First-principles data

formula; case; method; remark; result
polar ZrO₂ (Pca2_1, No. 29) with 12.5% Al occupancy of the cation positions, the dopants grouped on adjoining sites and 3.12% of the O positions left empty to compensate; Zr₂₈Al₄O₆₂ simulation cell under stress-free conditions, homogeneous 180° switching with the roles of the ferroelectric and spacer layers reversed; r2SCAN+rVV10; -; "V/N_cation at the transition state 33.52 Å^3; calculated band-gap energy (at the transition state) 4.04 eV"
reaction Rh(acac)(cod)* + O* → Rh(acac)* + cyclo[CH(O)CH2CH2CHCHCH2CH2CH]* on Rh(100); acac: acetylacetonate, cod: 1,5-cyclooctadiene; rev-vdW-DF2; "this method missed its lab check; close to its periodic image, so may depend on the cell's size; only an estimate, as no saddle converged"; activation energy relative to the separately adsorbed reactants 2.26 eV